| compound | case | method | remark | result |
|---|---|---|---|---|
| non-crystalline In–Ga–Zn oxide with [In]:[Ga]:[Zn] = 2:3:1 | O atom (bonded to 2 In and 1 Ga at 1.86 to 2.15 Å), defect-free, quenched sample 6 | r2SCAN with semicore states | such values missed their lab check; a learned potential made the glass | quadrupole coupling C_Q of ¹⁷O 4.70 MHz |
| amorphous In-Zn oxide (In:Zn = 1:2) | O atom (bonded to 4 Zn; 1.80 Å from the defect) at interstitial H (charge -1; as a hydroxyl; nearest metals Zn at 2.2 Å, Zn at 2.2 Å, Zn at 2.6 Å, In at 2.7 Å and In at 2.9 Å) | HSE06 on r2SCAN geometries | such values missed their lab check; a learned potential made the glass; it may ionize in a larger cell; metals trap two of the electrons, and in HSE06 such forms are almost never as stable as charge +1; the sign means little, as η is near 1 | quadrupole coupling C_Q of ¹⁷O -3.12 MHz |
| non-crystalline In–Ga–Zn oxide with [In]:[Ga]:[Zn] = 3:1:2 | O atom (bonded to 3 In and 1 Zn; 3.99 Å from the defect) at interstitial H (charge -1; as H on metal; nearest metals In at 1.8 Å, Zn at 2.0 Å, Ga at 2.7 Å, In at 2.8 Å and Zn at 2.9 Å) | HSE06 on r2SCAN geometries | such values missed their lab check; a learned potential made the glass; usually not the lowest form at this charge; includes a lasting rearrangement of the glass | quadrupole coupling C_Q of ¹⁷O -1.81 MHz |
| non-crystalline In–Ga–Zn oxide with [In]:[Ga]:[Zn] = 1:4:1 | O atom (neighbours Ga at 1.83 Å (which has 5 O), Ga at 1.93 Å (6 O), Zn at 2.10 Å (4 O), Ga at 2.12 Å (5 O); 3.88 Å from the defect) at an O vacancy (charge +2; the missing O was bonded to 1 In, 1 Ga and 1 Zn; nearest metals Zn at 2.2 Å, In at 2.4 Å, Ga at 2.7 Å, Ga at 3.2 Å and Ga at 3.8 Å) | LAK on r2SCAN geometries | such values missed their lab check; a learned potential made the glass; the sign means little, as η is near 1 | quadrupole coupling C_Q of ¹⁷O -3.19 MHz; field-gradient asymmetry η 0.92 |
| non-crystalline In–Ga–Zn oxide with [In]:[Ga]:[Zn] = 3:2:1 | O atom (bonded to 2 In and 1 Ga; to 2 In and 2 Ga without the defect; 3.64 Å from the defect) at interstitial H (charge -1; as a hydroxyl; nearest metals Ga at 2.5 Å, In at 2.7 Å, In at 2.9 Å, In at 2.9 Å and In at 3.0 Å) | LAK on r2SCAN geometries | such values missed their lab check; a learned potential made the glass; it may ionize in a larger cell; metals trap two of the electrons, and in HSE06 such forms are almost never as stable as charge +1; includes a lasting rearrangement of the glass | quadrupole coupling C_Q of ¹⁷O 5.30 MHz |
| Ga-Zn-O in the amorphous phase (Ga:Zn at. ratio 1:5) | O atom (bonded to 1 Ga and 3 Zn; 2.86 Å from the defect) at interstitial H (charge +1; as a hydroxyl; nearest metals Ga at 2.5 Å, Zn at 2.6 Å, Zn at 2.9 Å, Zn at 2.9 Å and Zn at 3.0 Å) | HSE06 on r2SCAN geometries | such values missed their lab check; a learned potential made the glass | quadrupole coupling C_Q of ¹⁷O 1.73 MHz |
| Ga-Zn-O in the amorphous phase (Ga:Zn at. ratio 1:1) | O atom (bonded to 2 Ga and 1 Zn; 2.98 Å from the defect) at an O vacancy holding one H (charge +1; as H on metal; the missing O was bonded to 1 Ga and 2 Zn; nearest metals Zn at 1.6 Å, Zn at 1.9 Å, Ga at 2.8 Å, Ga at 3.2 Å and Ga at 3.4 Å) | DFT-r2SCAN | such values missed their lab check; a learned potential made the glass; includes a lasting rearrangement of the glass | quadrupole coupling C_Q of ¹⁷O -4.04 MHz; field-gradient asymmetry η 0.89 |
| non-crystalline In–Ga–Zn oxide with [In]:[Ga]:[Zn] = 2:1:2 | O atom (bonded to 1 In, 1 Ga and 1 Zn; 2.98 Å from the defect) at interstitial H (charge -1; as a hydroxyl; nearest metals In at 2.6 Å, In at 2.7 Å, Ga at 2.7 Å, In at 2.8 Å and In at 3.0 Å) | DFT-r2SCAN | such values missed their lab check; a learned potential made the glass; it may ionize in a larger cell; metals trap two of the electrons, and in HSE06 such forms are almost never as stable as charge +1; includes a lasting rearrangement of the glass; the sign means little, as η is near 1 | quadrupole coupling C_Q of ¹⁷O 3.11 MHz; field-gradient asymmetry η 0.91 |
| amorphous In<sub>2</sub>O<sub>3</sub> | O atom (bonded to 4 In; 3.68 Å from the defect) at interstitial H (charge -1; as a hydroxyl; nearest metals In at 2.5 Å, In at 2.6 Å, In at 2.8 Å, In at 2.9 Å and In at 3.3 Å) | DFT-r2SCAN | such values missed their lab check; a learned potential made the glass; it may ionize in a larger cell; metals trap two of the electrons, and in HSE06 such forms are almost never as stable as charge +1; the sign means little, as η is near 1 | quadrupole coupling C_Q of ¹⁷O -0.99 MHz; field-gradient asymmetry η 0.92 |
| In-Zn-O in the amorphous phase (In:Zn at. ratio 1:5) | O atom (bonded to 2 In and 2 Zn; 2.95 Å from the defect) at an O vacancy (charge +2; the missing O was bonded to 2 In and 2 Zn; nearest metals Zn at 2.0 Å, In at 2.4 Å, Zn at 2.6 Å, In at 2.9 Å and Zn at 3.3 Å) | DFT-r2SCAN | such values missed their lab check; a learned potential made the glass | quadrupole coupling C_Q of ¹⁷O 1.97 MHz; field-gradient asymmetry η 0.89 |
| non-crystalline In–Ga–Zn oxide with [In]:[Ga]:[Zn] = 1:2:1 | O atom (bonded to 2 Ga and 1 Zn at 1.84 to 1.99 Å), defect-free, quenched sample 7 | r2SCAN with semicore states | such values missed their lab check; a learned potential made the glass | quadrupole coupling C_Q of ¹⁷O 5.62 MHz |
| In-Ga-O in the amorphous phase (In:Ga at. ratio 1:1) | O atom (bonded to 1 In and 2 Ga at 1.86 to 2.10 Å), defect-free, quenched sample 7 | LAK on r2SCAN geometries | such values missed their lab check; a learned potential made the glass | quadrupole coupling C_Q of ¹⁷O 4.63 MHz |
| In-Ga-O in the amorphous phase (In:Ga at. ratio 1:5) | O atom (bonded to 3 Ga; 2.53 Å from the defect) at an O vacancy holding one H (charge -1; as H on metal; the missing O was bonded to 1 In and 2 Ga; nearest metals Ga at 1.3 Å, Ga at 2.0 Å, In at 2.2 Å, Ga at 3.5 Å and Ga at 3.6 Å) | DFT-r2SCAN | such values missed their lab check; a learned potential made the glass; metals trap two of the electrons, and in HSE06 such forms are almost never as stable as charge +1 | quadrupole coupling C_Q of ¹⁷O 4.45 MHz; field-gradient asymmetry η 0.74 |
| non-crystalline InGaZnO<sub>4</sub> formed by cooling at 270 kelvin per picosecond | O atom (bonded to 2 In and 2 Ga; to 2 In, 1 Ga and 1 Zn without the defect; 3.94 Å from the defect) at an O vacancy with one H 3.0 Å away (charge -1; as H on metal; the missing O was bonded to 1 In, 1 Ga and 1 Zn; the metals nearest to the vacant site are Zn at 1.6 Å, In at 2.0 Å, Ga at 2.5 Å, Zn at 3.1 Å and Zn at 3.5 Å) | DFT-r2SCAN | such values missed their lab check; a learned potential made the glass; it may ionize in a larger cell; metals trap two of the electrons, and in HSE06 such forms are almost never as stable as charge +1; includes a lasting rearrangement of the glass | quadrupole coupling C_Q of ¹⁷O 1.30 MHz; field-gradient asymmetry η 0.88 |
| non-crystalline In–Ga–Zn oxide with [In]:[Ga]:[Zn] = 1:3:2 | O atom (bonded to 1 Ga and 3 Zn; 3.68 Å from the defect) at interstitial H (charge -1; as a hydroxyl; nearest metals Zn at 2.3 Å, Zn at 2.4 Å, Ga at 2.6 Å, In at 2.6 Å and In at 3.0 Å) | DFT-r2SCAN | such values missed their lab check; a learned potential made the glass; metals trap two of the electrons, and in HSE06 such forms are almost never as stable as charge +1 | quadrupole coupling C_Q of ¹⁷O -2.89 MHz; field-gradient asymmetry η 0.78 |
| amorphous Ga<sub>2</sub>O<sub>3</sub> | O atom (bonded to 3 Ga; 3.44 Å from the defect) at an O vacancy (charge 0; the missing O was bonded to 3 Ga; nearest metals Ga at 1.6 Å, Ga at 1.7 Å, Ga at 1.8 Å, Ga at 3.2 Å and Ga at 3.4 Å) | LAK on r2SCAN geometries | such values missed their lab check; a learned potential made the glass | quadrupole coupling C_Q of ¹⁷O 4.40 MHz |